Computed values

We ran r2SCAN+rVV10 on SiHMe3 adsorbed on bare hexagonal La2O3(0001) (coverage 0.83 per nm², intact) (remark: at best metastable, as a reacted form is lower in r2SCAN+rVV10) and found that its shortest bond from adsorbate H to surface La is 2.68 Å.